First-principles data

| compound | system | functional | remark | IR int. loss (normalized per cell, height-matched single line) [km/mol] |
|---|---|---|---|---|
| (101) surface of α-cristobalite SiO₂ with 4.9 Q³ silanols/nm² | loss peak (mostly the O-H stretch of OH bonded to Si) in the infrared difference spectrum (after less before, reacting groups only, field normal to the surface, 20 cm-1 line width) of the step O-SiMe3* + HfCl4 → O-HfCl3* + SiMe3Cl (earlier: SiMe3(NMe2) binds at O-H and loses NMe2 as HNMe2), lateral cell size 1.6 nm² | r2SCAN+rVV10 | not checked against measurements; the product may have lower forms | 5.2 |
| amorphous InGaZnO₄ with 6.9 OH/nm² | loss peak (mostly the symmetric C-H stretch of CH2 bonded to C and N) in the infrared difference spectrum (after less before, reacting groups only, field normal to the surface, 20 cm-1 line width) of the step O-SiH2(NEt2)* + H2O → O-SiH2(OH)* + HNEt2 (earlier: SiH2(NEt2)2 binds at O-H and loses NEt2 as HNEt2), lateral cell size 1.2 nm² | r2SCAN+rVV10 | not checked against measurements; one small patch, and a learned potential made the glass; the product may have lower forms | 27 |
| amorphous HfO₂ with 6.7 OH/nm² | loss peak (mostly the O-H stretch of weakly hydrogen-bonded OH bonded to two Hf; the lower in wavenumber of 2 such) in the infrared difference spectrum (after less before, reacting groups only, field normal to the surface, 20 cm-1 line width) of the step O-H* + O-HfCl3* → (O)2HfCl2* + HCl (earlier: HfCl4 binds at O-H and loses Cl as HCl), lateral cell size 1.2 nm² | r2SCAN+rVV10 | not checked against measurements; one small patch, and a learned potential made the glass; the product may have lower forms | 71 |
| bare Mo(110) surface | loss peak (mostly the antisymmetric deformation of CH3 bonded to N) in the infrared difference spectrum (after less before, reacting groups only, field normal to the surface, 20 cm-1 line width) of the step NMe2* → MeN=CH2* + H* (earlier: NMe2 is adsorbed alone), lateral cell size 1.1 nm² | r2SCAN+rVV10 | not checked against measurements; the product may have lower forms | 7.9 |
| otherwise H-saturated Si(110) surface | loss peak (mostly the Si-H stretch of SiH bonded to three Si) in the infrared difference spectrum (after less before, reacting groups only, field normal to the surface, 20 cm-1 line width) of the step SiH2Cl2(g) → SiH2Cl* + Cl* (at two bonded surface atoms (bare Si and bare Ge)), lateral cell size 1.3 nm² | r2SCAN+rVV10 | not checked against measurements; the product may have lower forms | 27 |
| AlN(101̄0) with all Al on-top sites singly occupied by NH₂ and all N on-top sites by H | loss peak (mostly the N-H stretch of weakly hydrogen-bonded NH bonded to three Al) in the infrared difference spectrum (after less before, reacting groups only, field normal to the surface, 20 cm-1 line width) of the step N-H* + SiMe3(NMe2) → N-SiMe3* + HNMe2, lateral cell size 0.9 nm² | r2SCAN+rVV10 | not checked against measurements; the product may have lower forms | 32 |